First-principles data

trigonal ordered ZnTe0.8Se0.2 [P3m1, No. 156], Li_i center by r2SCAN → partial atomic volume of a single added Li atom 18.2 Å³, Δμ_tot of the cell upon incorporation of a single Li atom 0.00 μ_B